Computed values

With DFT (PBEsol), we obtain for CuFeCl₃Br (P1, No. 1) an a of 5.478 Å, a unit-cell parameter b of 5.549 Å and a c-axis length of 6.360 Å.
Calculations on the (010) surface of Cs2Se (Fdd2) (14.4 Å film) with hybrid DFT (HSE06) yield an electron affinity of 0.71 eV.
Calculations on the (100) face of Pd₃In₂As (palladium indium arsenide) (Cmc2₁, No. 36) (5.8-Å-thick slab) with hybrid DFT (HSE06) yield a calculated E_gap of 0.00 eV.
Calculations on intermetallic TiNi₅ (Cmmm, No. 65) with DFT (PBEsol) yield a mean atomic volume of 11.0 Å^3/atom.
Calculations on the point defect Al(In) (site 4 of 6) in In₆GaAs₂Sb₅ (R3m, No. 160) (with 16.7% aluminum) with DFT (PBEsol) yield a calculated HOMO-LUMO energy gap ΔE_HL of 0.000 eV.
With DFT (r2SCAN), we obtain for the point defect Co(Pt) (site 3 of 4) in intermetallic Ti₂Pt₉Pd (P4/mmm, No. 123) (1 in every 18 substituted) an a of 3.903 Å, a c-axis length of 11.78 Å, a mean dopant–neighbour distance over the 12 closest atoms of 2.716 Å and a relative change in volume per atom of -0.890 %.
With DFT (PBEsol), we obtain for the (100) face of intermetallic Mn₅Al (Cmmm, No. 65) (5.8-Å-thick slab) (remark: doubtful) a surface energy σ of 2.79 J/m².
With HISS, we obtain for orthorhombic perovskite samarium scandate a net spin moment of 1.00 Bohr magnetons per atom.
With PBEsol+DMFT, we obtain for the (101) face of intermetallic Co₂PtNi₂Al₅ (P4/mmm, No. 123) (5.5-Å-thick slab) a calculated E_gap of 0.00 eV.
With HISS, we obtain for the point defect O(Cl) in K₄HClBr₂ (P2/m, No. 10) (1 in every 4 substituted) (remark: doubtful: differences from other cells or methods may come from unequal k-meshes, smearings or other settings) a largest on-site spin moment of 0.968 μ_B.
With rVV10, we obtain for ordered PtS₀.₇₅Se₁.₂₅ (Cm, No. 8) a mean atomic volume of 20.8 Å^3/atom.
Calculations on the (101̄1) face of hexagonal close-packed nickel (3.7-Å-thick slab) with DFT (PBEsol) yield a net spin moment of 0.70 Bohr magnetons per atom.
Calculations on the neutral point defect Oᵢ in intermetallic BaGa (R3̄m, No. 166) (28 atoms per supercell) with r²SCAN+rVV10 (remark: doubtful: the moment doesn't fit the electron count, so bands are partly filled on this k-mesh) yield a total magnetization of the cell of 1.25 μ_B and a largest on-site spin moment of 0.019 μ_B.
With hybrid DFT (HSE06), we obtain for the point defect H(F) (site 3 of 3) in Ge₂SnF₈ (C2/m, No. 12) (1 in every 24 substituted) (remark: doubtful: it includes the strain energy of another functional's geometry) a substitution energy E_sub of 3.46 eV.
Calculations on a 2D sheet of Ge₄S₆TeSe with DFT (PBEsol) (remark: doubtful) yield a mixing enthalpy ΔH_mix with respect to Ge₂S₃Se and Ge₂S₃Te in the same 2D structure of -0.561 meV/atom.
Calculations on CSi₇ (C2/m, No. 12) with DFT (r2SCAN) yield an a of 8.483 Å, a unit-cell parameter b of 4.786 Å, a c-axis length of 8.278 Å, a ρ_calc of 2.337 g cm⁻³, an average nearest-neighbor distance ⟨d_NN⟩ of 2.160 Å and a lattice angle β of the conventional cell of 118.1 °.
Calculations on In substituting for Al in Ca2Rh3Al (R-3m) (1 in 4) with DFT (r2SCAN) yield a substitution energy E_sub of 0.75 eV.
With MS-B86bl, we obtain for a 2D sheet of Cu₂MoCl₆ (copper molybdenum chloride) (R3̄, No. 148) (1 ML) (remark: doubtful: it includes the strain energy of another functional's geometry) an E_form of -0.56 eV/atom.
With PET-OMat-S (machine-learned potential), we obtain for the (100) face of MgSbSe₂I (C2/m, No. 12) (19.8-Å-thick slab) a surface energy σ of 0.13 J/m².
Calculations on the (010) face of intermetallic Ca₂PtAu (P2₁/m, No. 11) (8.8-Å-thick slab) with PET-MAD-S 1.6 (machine-learned potential) yield a surface energy σ of 0.90 J/m².
With DFT-LDA, we obtain for intermetallic Ca₃Y (P4/nmm, No. 129) a density of electronic states g(E) within roughly 0.4 eV on either side of the Fermi level of 1.239 states/eV per atom.
With r²SCAN+rVV10, we obtain for the (110) face of LiMgPtSb (lithium magnesium platinum antimonide) (F4̄3m, No. 216) (9.1-Å-thick slab) (remark: doubtful: it includes the strain energy of another functional's geometry) a surface energy σ of 0.65 J/m².
With DFT (r2SCAN), we obtain for Hf₄P₅ (hafnium phosphide) (I4/m, No. 87) a reflectivity at 589 nm of 38.02 %, a RI at 589 nm of 3.241, an Im(ñ) at 589 nm of 1.711, a RI at 193 nm of 1.903 and an Im(ñ) at 193 nm of 2.206.
Calculations on the (100) surface of ScBiS3 (P21/m) (12.2 Å film) with BEEF-vdW yield a calculated E_gap of 0.86 eV.
With HSE06+D3(BJ), we obtain for the neutral point defect Pt(Zr) (site 1 of 2) in Zr₂SnPtSe₈ (zirconium tin platinum selenide) (P3m1, No. 156) (36-atom cell, chemical potentials of the pure elements) (remark: doubtful: it includes the strain energy of another functional's geometry) a formation enthalpy of 4.32 eV.
Calculations on W substituting for Ti in TiRh2Sn (I4/mmm) (1 in 8) with hybrid DFT (HSE06) yield a density of electronic states g(E) within roughly 0.4 eV on either side of the Fermi level of 0.258 states/eV per atom.
With mBEEF, we obtain for the (110) face of intermetallic Ta₃Au (P4/mmm, No. 123) (4.8-Å-thick slab) a surface energy σ of 2.05 J/m².
Calculations on Y₆TaNbO₁₄ (yttrium tantalum niobium oxide) (C2, No. 5) with MACE-MPA-0+D3(BJ) (machine-learned potential) yield a bulk elastic modulus of 142 GPa.
With DFT (r2SCAN), we obtain for the point defect W(Al) (6-fold site) in δ-Pd₂Al₃ (with 2.38% tungsten) a density of electronic states g(E) within roughly 0.4 eV on either side of the Fermi level of 0.260 states/eV per atom.
Calculations on Ca2ScPd3 (P4/mmm) with DFT (r2SCAN) yield an a of 3.387 Å, a c-axis length of 10.60 Å, a ρ_calc of 6.067 g cm⁻³, an average nearest-neighbor distance ⟨d_NN⟩ of 2.908 Å and a minimum interatomic distance of 2.819 Å.
Calculations on the (110) face of intermetallic MgHfZrZn (P4mm, No. 99) (4.4-Å-thick slab) with BLYP yield an electron work function of 2.64 eV.
Calculations on the (001) face of NaIn₂I₃ (sodium indium iodide) (Immm, No. 71) (14.3-Å-thick slab) with TM (remark: doubtful: it includes the strain energy of another functional's geometry) yield a surface energy σ of 0.15 J/m².